Computed values

With r2SCAN, we obtain for Ti2MoGe2 [No. 127] a volumetric mass density of 7.19 g/cm3, an energy above the convex hull of competing phases of -17 meV/atom, a cohesive energy Ec of 5.14 eV per atom and an electronic density of states at the Fermi level N(EF) of 0.32 per eV per atom. Calculations on Pd14AgSb [P4/mmm] with r2SCAN yield a volumetric mass density of 11.65 g/cm3, an energy above the convex hull of competing phases of 4 meV/atom, a cohesive energy Ec of 4.05 eV per atom and an electronic density of states at the Fermi level N(EF) of 1.17 per eV per atom. With r²SCAN+rVV10, we obtain for Y4O [No. 15] a volumetric mass density of 4.28 g/cm3. With r²SCAN+rVV10, we obtain for Cs2MnTe2 [No. 72] a volumetric mass density of 4.47 g/cm3, an energy above the convex hull of competing phases of -33 meV/atom and a cohesive energy Ec of 3.12 eV per atom. With r2SCAN, we obtain for CoRu6Ga [No. 123] a volumetric mass density of 11.45 g/cm3, an energy above the convex hull of competing phases of 199 meV/atom, a cohesive energy Ec of 5.55 eV per atom and an electronic density of states at the Fermi level N(EF) of 1.05 per eV per atom. With r2SCAN, we obtain for ScMg2Ni [No. 63] a volumetric mass density of 3.33 g/cm3, an energy above the convex hull of competing phases of 66 meV/atom, a cohesive energy Ec of 3.20 eV per atom and an electronic density of states at the Fermi level N(EF) of 0.71 per eV per atom. Calculations on TlCd(NO2)3 [No. 146] with r²SCAN+rVV10 yield a volumetric mass density of 5.08 g/cm3, an energy above the convex hull of competing phases of 108 meV/atom and a cohesive energy Ec of 3.71 eV per atom. When GdCl3 (Cmcm) is measured, the density is 4.515 g/cm³ (orthorhombic, 298 K, X-ray density). Calculations on GdCl3 (gadolinium chloride) [No. 63] with r2SCAN yield a volumetric mass density of 4.31 g/cm3, an energy above the convex hull of competing phases of -804 meV/atom and a cohesive energy Ec of 4.58 eV per atom. Calculations on Co7SnSi16 [Fm-3m] with r2SCAN yield a volumetric mass density of 5.08 g/cm3, an energy above the convex hull of competing phases of 122 meV/atom, a cohesive energy Ec of 4.86 eV per atom and an electronic density of states at the Fermi level N(EF) of 0.20 per eV per atom. When RuSi (P213) is measured, the density is 8.25 g/cm³ (FeSi type). With r2SCAN, we obtain for B20 ruthenium monosilicide a volumetric mass density of 8.24 g/cm3, an energy above the convex hull of competing phases of -77 meV/atom and a cohesive energy Ec of 6.14 eV per atom. Calculations on KYSe2 [No. 166] with r²SCAN+rVV10 yield a volumetric mass density of 4.16 g/cm3 and a cohesive energy Ec of 4.73 eV per atom. Calculations on Sr4V4O11 [No. 5] with r2SCAN yield a volumetric mass density of 4.93 g/cm3, an energy above the convex hull of competing phases of -1 meV/atom and a cohesive energy Ec of 5.97 eV per atom. In the lab, MgSb2O6 (P42/mnm) shows a density of 5.7 g/cm³ (bystromite, natural mineral). Calculations on MgSb2O6 (magnesium antimonate) [No. 136] with r²SCAN+U+rVV10 yield a volumetric mass density of 6.03 g/cm3 and an energy above the convex hull of competing phases of -138 meV/atom. With r2SCAN, we obtain for Sr2Ca2In2N [No. 141] a volumetric mass density of 4.30 g/cm3, an energy above the convex hull of competing phases of 10 meV/atom, a cohesive energy Ec of 3.19 eV per atom and an electronic density of states at the Fermi level N(EF) of 0.31 per eV per atom. With r²SCAN+U, we obtain for IrVO5 [No. 15] a volumetric mass density of 5.86 g/cm3, an energy above the convex hull of competing phases of 54 meV/atom and an electronic density of states at the Fermi level N(EF) of 0.11 per eV per atom. With r2SCAN, we obtain for Zr3TaN4 [No. 187] a volumetric mass density of 9.10 g/cm3, an energy above the convex hull of competing phases of 87 meV/atom, a cohesive energy Ec of 7.22 eV per atom and an electronic density of states at the Fermi level N(EF) of 0.40 per eV per atom. Calculations on Ba8SrCa7Mo8F56 [No. 1] with r²SCAN+U yield a volumetric mass density of 4.51 g/cm3 and an energy above the convex hull of competing phases of 28 meV/atom. With r2SCAN, we obtain for Ag2Au3 [No. 83] a volumetric mass density of 15.41 g/cm3, an energy above the convex hull of competing phases of 0 meV/atom, a cohesive energy Ec of 3.27 eV per atom and an electronic density of states at the Fermi level N(EF) of 0.25 per eV per atom. Calculations on Cd4BeTe5 [R3m] with r2SCAN yield a volumetric mass density of 5.56 g/cm3, an energy above the convex hull of competing phases of 59 meV/atom and a cohesive energy Ec of 2.43 eV per atom. With r²SCAN+rVV10, we obtain for ordered In0.25Al0.75Te [No. 186] a volumetric mass density of 4.54 g/cm3, an energy above the convex hull of competing phases of 15 meV/atom and a cohesive energy Ec of 3.42 eV per atom. Calculations on Au8SbO4(AsO4)7 [No. 5] with r2SCAN yield a volumetric mass density of 6.04 g/cm3, an energy above the convex hull of competing phases of 29 meV/atom and a cohesive energy Ec of 3.68 eV per atom. Calculations on Mn2Co3Si [Cmmm] with r2SCAN yield a volumetric mass density of 7.82 g/cm3, an energy above the convex hull of competing phases of 59 meV/atom, a cohesive energy Ec of 4.53 eV per atom and an electronic density of states at the Fermi level N(EF) of 0.41 per eV per atom. With r2SCAN, we obtain for Hf5Sn2C3 [No. 166] a volumetric mass density of 11.84 g/cm3, an energy above the convex hull of competing phases of -1 meV/atom, a cohesive energy Ec of 7.06 eV per atom and an electronic density of states at the Fermi level N(EF) of 0.25 per eV per atom. With r2SCAN, we obtain for UHf4N6 [No. 63] a volumetric mass density of 12.58 g/cm3, an energy above the convex hull of competing phases of 13 meV/atom, a cohesive energy Ec of 7.30 eV per atom and an electronic density of states at the Fermi level N(EF) of 0.25 per eV per atom. Calculations on RbVO3 (rubidium metavanadate) [No. 57] with r2SCAN yield a volumetric mass density of 3.56 g/cm3, an energy above the convex hull of competing phases of -20 meV/atom and a cohesive energy Ec of 5.33 eV per atom. With r2SCAN, we obtain for YUPt6 [No. 123] a volumetric mass density of 17.78 g/cm3, an energy above the convex hull of competing phases of -8 meV/atom, a cohesive energy Ec of 6.45 eV per atom and an electronic density of states at the Fermi level N(EF) of 0.62 per eV per atom. With r2SCAN, we obtain for BiIn2Te3 [No. 71] a volumetric mass density of 7.08 g/cm3, an energy above the convex hull of competing phases of 88 meV/atom, a cohesive energy Ec of 2.62 eV per atom and an electronic density of states at the Fermi level N(EF) of 0.45 per eV per atom. Calculations on Sc3SbTe3 [No. 214] with r2SCAN yield a volumetric mass density of 5.23 g/cm3, an energy above the convex hull of competing phases of 7 meV/atom, a cohesive energy Ec of 4.41 eV per atom and an electronic density of states at the Fermi level N(EF) of 0.04 per eV per atom. Calculations on Mg2CdZnS4 [I-42m] with r2SCAN yield a volumetric mass density of 3.28 g/cm3, an energy above the convex hull of competing phases of 22 meV/atom and a cohesive energy Ec of 3.49 eV per atom. With r2SCAN, we obtain for Sr2ZnTeO6 [No. 14] a volumetric mass density of 6.13 g/cm3, an energy above the convex hull of competing phases of 6 meV/atom and a cohesive energy Ec of 4.67 eV per atom. With r2SCAN, we obtain for Ca3AsN [No. 62] a volumetric mass density of 3.26 g/cm3, an energy above the convex hull of competing phases of -132 meV/atom and a cohesive energy Ec of 4.08 eV per atom. With r²SCAN+rVV10, we obtain for AgMg2AlSe4 [No. 31] a volumetric mass density of 4.11 g/cm3, an energy above the convex hull of competing phases of 10 meV/atom and a cohesive energy Ec of 3.75 eV per atom.